Simulation summary

crystal & case & theory & remark & isotropic ⁶⁹Ga hyperfine coupling a [MHz] & axial ⁶⁹Ga hyperfine coupling b (A∥ = a + 2b) [MHz] \\
\hline
GaN (gallium nitride) & substitutional manganese impurity at the gallium site adjacent to a substitutional boron impurity at the gallium site (Mn_Ga–B_Ga), charge -1, spin 5/2, about C1 symmetry, nucleus: Ga with 4 N at 1.90 to 1.96 Å, 3.24 Å from the atom with the most spin & r2SCAN on HSE06 geometries & the isotropic part lacks core polarization; in a test radical the isotropic part was over 25% off the all-electron value & 11.5 & 0.57 \\